DFT results

1. ZrS2, 2D sheet, lattice fixed to that of ZrSe2: HSEsol electron affinity (EA) 4.94 eV
2. InGe2SbS5, 2D sheet, both in-plane lattice constants changed by +3.6%: DFT-r2SCAN (remark: doubtful) electron affinity (EA) 5.03 eV